Q: What does r²SCAN+DMFT at 600 K with a fixed double counting, paramagnetic, with an assumed rate for phonons give for tetragonal Fe$_{5}$Pd$_{4}$ [I4/mmm, tetragonal]?
A: The resistivity at 600 K by DMFT is 104 μΩ cm and the paramagnet's Seebeck coefficient at 600 K by DMFT is -6 μV/K.

Task: estimate the r²SCAN+DMFT at 600 K with a fixed double counting, paramagnetic, with an assumed rate for phonons result for cubic NbFe$_{3}$Ni$_{12}$ [Im$\bar{3}$m, cubic] (double counting: fixed, bands: r2scan, kelvin: 600).
Answer: resistivity at 600 K by DMFT 144 μΩ cm

Q: What does r²SCAN+DMFT at 600 K with a fixed double counting, paramagnetic, with an assumed rate for phonons give for rhombohedral Ho$_{2}$Fe$_{17}$C$_{3}$ [R$\bar{3}$m, rhombohedral]?
A: The resistivity at 600 K by DMFT is 103 μΩ cm and the Seebeck coefficient at 600 K by DMFT is -1.9 μV/K.

Task: estimate the r²SCAN+DMFT at 600 K with a fixed double counting, paramagnetic, with an assumed rate for phonons result for tetragonal KMnTe$_{2}$ [I$\bar{4}$m2, tetragonal].
Answer: resistivity at 600 K by DMFT 365 μΩ cm and Seebeck coefficient at 600 K by DMFT 17.5 μV/K

Task: estimate the r²SCAN+DMFT at 600 K, paramagnetic, with an assumed rate for phonons result for cubic La$_{4}$Re$_{6}$O$_{19}$ [I23, cubic] (remark: with mostly assumed scattering).
Answer: resistivity at 600 K by DMFT 519 μΩ cm and Seebeck coefficient at 600 K by DMFT 2.7 μV/K

Task: estimate the PBEsol+DMFT at 600 K, paramagnetic, with an assumed rate for phonons result for orthorhombic Ba$_{4}$Cu$_{3}$Mn$_{2}$O$_{4}$S$_{4}$ [Ibam, orthorhombic] (remark: with mostly assumed scattering).
Answer: resistivity at 600 K by DMFT 685 μΩ cm and Seebeck coefficient at 600 K by DMFT 56.9 μV/K

Task: estimate the r²SCAN+DMFT at 600 K with a fixed double counting, paramagnetic, with an assumed rate for phonons result for tetragonal Mn$_{7}$Pt$_{9}$ [I4/mmm, tetragonal].
Answer: resistivity at 600 K by DMFT 93 μΩ cm and Seebeck coefficient at 600 K by DMFT 18 μV/K

Task: estimate the r²SCAN+DMFT at 600 K with a fixed double counting, paramagnetic, with an assumed rate for phonons result for tetragonal Fe$_{3}$Ni$_{2}$ [P4/mmm, tetragonal].
Answer: resistivity at 600 K by DMFT 74 μΩ cm and Seebeck coefficient at 600 K by DMFT -3.4 μV/K

Q: What does r²SCAN+DMFT at 600 K with a fixed double counting, paramagnetic, with an assumed rate for phonons give for tetragonal Fe$_{3}$Rh [P4/mmm, tetragonal]?
A: The resistivity at 600 K by DMFT is 74 μΩ cm and the Seebeck coefficient at 600 K by DMFT is 0.6 μV/K.

Q: What does r²SCAN+DMFT at 600 K with a fixed double counting, paramagnetic, with an assumed rate for phonons give for V7Co [Im-3m] (remark: with mostly assumed scattering)?
A: The resistivity at 600 K by DMFT is 26 μΩ cm and the Seebeck coefficient at 600 K by DMFT is -7.2 μV/K.

Task: estimate the r²SCAN+DMFT at 600 K with a fixed double counting, paramagnetic, with an assumed rate for phonons result for Fe5Zn4 [I4/mmm].
Answer: resistivity at 600 K by DMFT 129 μΩ cm and Seebeck coefficient at 600 K by DMFT -4.9 μV/K

Task: estimate the r²SCAN+DMFT at 600 K with a fixed double counting, paramagnetic, with an assumed rate for phonons result for tetragonal NbMn$_{2}$Ni$_{9}$ [P4/mmm, tetragonal] (double counting: fixed, bands: r2scan, kelvin: 600).
Answer: resistivity at 600 K by DMFT 119 μΩ cm and Seebeck coefficient at 600 K by DMFT 10.1 μV/K

Task: estimate the r²SCAN+DMFT at 600 K with a fixed double counting, paramagnetic, with an assumed rate for phonons result for tetragonal Sc$_{5}$ZrCo$_{4}$ [P4/mmm, tetragonal] (remark: with mostly assumed scattering).
Answer: resistivity at 600 K by DMFT 51.3 μΩ cm and paramagnet's Seebeck coefficient at 600 K by DMFT 2 μV/K

Task: estimate the r²SCAN+DMFT at 600 K with a fixed double counting, paramagnetic, with an assumed rate for phonons result for orthorhombic Mn$_{5}$Co$_{6}$Si [Immm, orthorhombic].
Answer: resistivity at 600 K by DMFT 153 μΩ cm and paramagnet's Seebeck coefficient at 600 K by DMFT 20 μV/K

Q: What does r²SCAN+DMFT at 600 K with a fixed double counting, paramagnetic, with an assumed rate for phonons give for monoclinic Fe$_{8}$Al$_{2}$Si [C2/m, monoclinic]?
A: The resistivity at 600 K by DMFT is 155 μΩ cm and the Seebeck coefficient at 600 K by DMFT is -9.7 μV/K.

Q: What does r²SCAN+DMFT at 600 K with a fixed double counting, paramagnetic, with an assumed rate for phonons give for monoclinic VFe$_{3}$Si$_{2}$ [C2/m, monoclinic] (double counting: fixed, bands: r2scan, kelvin: 600) (remark: with mostly assumed scattering)?
A: The resistivity at 600 K by DMFT is 237 μΩ cm.

Q: What does r²SCAN+DMFT at 600 K with a fixed double counting, paramagnetic, with an assumed rate for phonons give for triclinic Mn$_{2}$Fe$_{5}$ [P$\bar{1}$, triclinic]?
A: The resistivity at 600 K by DMFT is 86 μΩ cm and the paramagnet's Seebeck coefficient at 600 K by DMFT is -2 μV/K.

Q: What does r²SCAN+DMFT at 600 K with a fixed double counting, paramagnetic, with an assumed rate for phonons give for orthorhombic Nd$_{5}$CoTe$_{2}$ [Pbam, orthorhombic] (remark: with mostly assumed scattering)?
A: The resistivity at 600 K by DMFT is 116 μΩ cm and the Seebeck coefficient at 600 K by DMFT is -2.7 μV/K.

Q: What does r²SCAN+DMFT at 600 K with a fixed double counting, paramagnetic, with an assumed rate for phonons give for monoclinic Cr$_{3}$Te$_{2}$S$_{2}$ [C2/m, monoclinic]?
A: The resistivity at 600 K by DMFT is 484 μΩ cm and the Seebeck coefficient at 600 K by DMFT is -7.9 μV/K.

Q: What does r²SCAN+DMFT at 600 K with a fixed double counting, paramagnetic, with an assumed rate for phonons give for eta-Fe$_{5}$Si$_{3}$?
A: The resistivity at 600 K by DMFT is 189 μΩ cm.

Q: What does r²SCAN+DMFT at 600 K with a fixed double counting, paramagnetic, with an assumed rate for phonons give for Y3Co13B2 [P6/mmm]?
A: The resistivity at 600 K by DMFT is 78 μΩ cm.

Task: estimate the r²SCAN+DMFT at 600 K with a fixed double counting, paramagnetic, with an assumed rate for phonons result for orthorhombic HfFeAl [Cmcm, orthorhombic] (double counting: fixed, bands: r2scan, kelvin: 600).
Answer: resistivity at 600 K by DMFT 99 μΩ cm

Q: What does r²SCAN+DMFT at 600 K with a fixed double counting, paramagnetic, with an assumed rate for phonons give for TiFeCoSi [F-43m]?
A: The resistivity at 600 K by DMFT is 156 μΩ cm.

Task: estimate the PBEsol+DMFT at 600 K, paramagnetic, with an assumed rate for phonons result for tetragonal Sr$_{2}$MnRuO$_{6}$ [I4/m, tetragonal].
Answer: resistivity at 600 K by DMFT 3347 μΩ cm